DFT results

Si(100)(2×1)-F, one F atop each dimer atom, etch step (*Si)2(*SiF)GeF + HF(g) → (*Si)2GeF2 + *SiHF (HF breaking the Ge-Si dimer bond; Ge in place of the reacting Si atom), surface unit cell of 1.18 nm² | rev-vdW-DF2//r²SCAN+rVV10 (remark: not checked against measurements) | pre-reaction adsorption energy, negative for a bound state -0.38 eV | reaction energy relative to the separated reactants -0.63 eV
rock salt Ga0.75Sc0.25N with compensating vacancies on 2.08% of the cation sites and compensating vacancies on 2.08% of the N sites, stress-free, one quasi-random Ga35Sc12N47 cell | r²SCAN+rVV10 | average QTAIM atomic charge of Ga 1.70 e | average QTAIM atomic charge of Sc 1.93 e | average QTAIM atomic charge of N -1.75 e
one copper atom replacing a host atom in the outermost atomic plane of the stepped (211) face of rhodium | rev-vdW-DF2 (remark: this method missed its lab check on pure metals) | substitution energy of Cu for Rh relative to bulk Cu and bulk Rh -0.39 eV | segregation energy relative to the equivalent site 4.5 Å below the surface (negative if this site is favored) -0.81 eV
SiCl/MoSi₂(110) (tetragonal phase, Mo/Si-terminated) | rev-vdW-DF2 | shortest Si_ads–Si_surf distance 2.26 Å | shortest interfacial Si–Mo bond, adsorbate Si to surface Mo 2.83 Å | d(Si–Cl) in the adsorbate 2.08 Å
LaNiIn4 (space group Cmcm), r2SCAN structure, axes a < c < b | r²SCAN + SOC | Sharvin conductance per unit area through the (001) plane 0.405 ×10¹⁵ S/m² | Sharvin conductance per unit area through the (100) plane 0.443 ×10¹⁵ S/m² | Sharvin conductance per unit area through the (010) plane 0.301 ×10¹⁵ S/m² | Sharvin conductance per unit area through the (110) plane 0.434 ×10¹⁵ S/m² | Sharvin conductance per unit area through the (101) plane 0.425 ×10¹⁵ S/m² | Sharvin conductance per unit area through the (011) plane 0.385 ×10¹⁵ S/m²
gas-phase reaction Ge(OtBu)4 + H2O → Ge(OH)(OtBu)3 + tBuOH | r²SCAN-D4//PBE0-D3(BJ) (remark: not checked against measurements) | enthalpy change of the reaction at 298 K 5.5 kJ mol⁻¹
unsupported (001) nanosheet comprising 4 cationic layers of orthorhombic Pca21-HfO₂, c-axis polarization, 26 Å² cell, 2 H₂O added to each surface, 1 H⁺ relocated from the positively poled to the negatively poled surface | r²SCAN on r²SCAN+rVV10 geometries (remark: not checked against measurements; rough, as the bare film leaves this phase) | E_ads(H₂O) per cell vs. the bare slab (negative = favourable) -6.080 eV
gas-phase silylation CoCp2 + SiH4 → Co(SiH3)Cp + CpH | ωB97M-V//ωB97X-D3(BJ) (remark: not checked against measurements) | quartet-path enthalpy barrier at 298 K measured from the separated reactants 166.4 kJ mol⁻¹
substitutional N on the O site in amorphous Ga-Zn-O (Ga:Zn = 1:5), oxygen position formerly bound to one gallium (1.81 Å) and two zinc atoms (1.86, 1.92 Å) | DFT-r2SCAN (remark: a learned potential made the glass; not checked against measurements, and a related check on crystals missed; one site in one model) | energy of the oxygen vacancy filling reaction with half a molecule of N₂ (defect charge 0 unfilled and -1 filled, Fermi level at the conduction band minimum, negative if favoured) 0.66 eV | energy of the oxygen vacancy filling reaction with half a molecule of N₂ (defect charge +2 unfilled and -1 filled, Fermi level at the conduction band minimum, negative if favoured) 1.09 eV
co-substituted antipolar Pbca-Hf₀.₅Zr₀.₅O₂ with Gd at a cation fraction of 6.25% and F at an anion fraction of 3.12%, stress-free, Hf₁₅Zr₁₅Gd₂O₆₂F₂ SQS supercell, one configuration | DFT-r2SCAN (remark: not checked against measurements) | pseudocubic short-axis length 5.050 Å | bpc (apc ≤ bpc ≤ cpc) 5.111 Å | max(apc, bpc, cpc) 5.272 Å
amorphous indium gallium zinc oxide with an atomic ratio of In:Ga:Zn = 3:1:2, Zn atom (bonded to 4 O; 2.24 Å from the defect) at interstitial H (charge +1; as a hydroxyl; nearest metals Zn at 2.2 Å, Ga at 2.5 Å, Ga at 2.8 Å, Zn at 2.8 Å and In at 3.0 Å) | HSE06 on r²SCAN geometries (remark: such values missed their lab check; a learned potential made the glass; the sign means little, as η is near 1) | QCC C_Q for Zn-67 -19.5 MHz
Co(CO)(NO)* → Co(NO)* + CO* on Co(0001) | harmonic transition-state theory on rev-vdW-DF2 (remark: this method missed its lab check on barriers; a ligand is bound by another atom than usual) | log₁₀ of the forward rate constant kf (s⁻¹) at 200 °C 9.6 | log₁₀ of the forward rate constant kf (s⁻¹) at 300 °C 10.2 | log₁₀ of the forward rate constant kf (s⁻¹) at 400 °C 10.7 | log10 of the site-normalized backward rate constant in s⁻¹ at unit coverages, 300 °C 11.5